NiCoAl (Cmcm, orthorhombic)
functional: HSE06
remark: doubtful
cell volume per atom: 11.7 A^3/atom

HfPdAgSn (F-43m, cubic)
functional: HSE06
compression modulus: 135 GPa

Hf2Nb2CN3 (P4mm, tetragonal)
functional: r²SCAN
formation energy per atom: -1.41 eV per atom

Ni2SnPbO6 (R3, rhombohedral)
functional: HISS
cell volume per atom: 11.3 A^3/atom

MnSn2 (P4/mmm, tetragonal)
functional: HSE06
remark: not the ground state
formation energy per atom: 0.12 eV per atom
lab value: MnSn2 (tetragonal, I4/mcm): formation enthalpy = -27.4 kJ/mol (298 K)

HgIn2PbCl4 (C2/m, monoclinic)
functional: PBE0+SOC
computed Eg^dir: 3.020 eV

Mn4Pd3Ni (P4/mmm)
functional: MACE-MPA-0 (machine-learned potential)
G_Hill: 49.04 GPa
VRH-averaged elastic modulus E: 132.8 GPa
C11: 187.4 GPa
C12: 124.8 GPa
C13: 143.7 GPa
C33: 168.6 GPa

TeO3 (R-3c), +3% uniaxial strain along [0001]
functional: r2SCAN+D3(BJ)
energy relative to the unstrained structure: 7.184 meV/atom
uniaxial stress (tension positive): 6.930 GPa

In5PSb4 (Imm2, orthorhombic)
functional: r²SCAN
cell volume per atom: 33.1 A^3/atom

LaYO3 (P63/mmc)
functional: GGA-PBEsol
cell volume per atom: 16.3 A^3/atom

Cs2SeF2Br2Cl2 (Fmmm, orthorhombic)
functional: LDA
cell volume per atom: 26.6 A^3/atom

SnGe (P-3m1, trigonal), at 4 GPa
functional: r2SCAN+SOC
cell volume per atom: 27.1 A^3/atom

Ga2AlAs3 (P31m, trigonal)
functional: PET-OMat-S (machine-learned potential)
cell volume per atom: 23.7 A^3/atom

C15 TiCo2, +3% (110) biaxial strain
functional: LDA
remark: without LO-TO splitting
highest phonon wavenumber at q = 0 (without LO–TO splitting): 386 cm^-1

AlBP2 (R3m, rhombohedral), at 4 GPa
functional: PBE0
computed Eg^dir: 3.246 eV

InGaAsSb (Pmm2), -1.5% uniaxial strain along [100]
functional: r²SCAN
remark: without LO-TO splitting
highest phonon wavenumber at q = 0 (without LO–TO splitting): 240 cm^-1